{"formula": "ScGaO3", "sg": "C2/m", "case": "(100) surface, sites: 1", "xc": "the study of adsorption in the RPA (on RPBE's orbitals and r2SCAN's structures)", "fluorine adsorption energy in the random phase approximation [eV]": 2.18}